First-principles data

1. Ni(PF3)4/SiH3N(CH3)2 thermal ALD process for Ni2Si on Ni-terminated δ-Ni2Si(100) (indexed with b < a < c), doses: 10 Pa for 2 s then 100 Pa for 10 s, with 5 s purges: a mean-field microkinetic model on optB88-vdW//rev-vdW-DF2 (worse than guessing on published processes) (remark: this model missed its lab check; growth from the precursor alone may be false; saturation is unsure, as dense layers rebuild the surface; no growth of Ni2Si, with solid C favoured; that may be false, as this functional puts deposition too far uphill; not yet steady; may be a numerical spike; a gap in growth may be false, as a full layer can jam in the model) net Ni GPC at 200 °C 0.0074 atoms/nm², net Si GPC at 200 °C 0.015 atoms/nm²
2. thermal atomic layer deposition of NiSi on the Ni/Si-terminated (111) surface of NiSi by sequential exposure to Ni(acac)2, SiHCl3 and H2, doses: 10 Pa for 2 s then 100 Pa for 10 s then 100 Pa for 10 s, with 5 s purges, acac: acetylacetonate: a mean-field microkinetic model on r2SCAN+rVV10//rev-vdW-DF2 (worse than guessing on published processes) (remark: this model missed its lab check; growth from the precursor alone may be false; the model has no sink for the precursor's carbon, so any that stays limits growth; some by-products' volatility is assumed; saturation is unsure, as dense layers rebuild the surface; no growth of NiSi, with solid SiO2 favoured; that may be false, as this functional puts deposition too far uphill) net Ni GPC at 100 °C 0.00 atoms/nm², net Si GPC at 100 °C 0.00 atoms/nm², net Ni GPC at 200 °C 0.00 atoms/nm², net Si GPC at 200 °C 0.00 atoms/nm²